formula, symmetry, functional, remark, excess enthalpy over a mechanical mixture of P-3m1 SrMgZn2Si2 and P-3m1 SrMgCu2Si2 [meV/atom]
SrMgZnCuSi2, C2/m, AM05, doubtful: it includes the strain energy of another functional's geometry, -4.103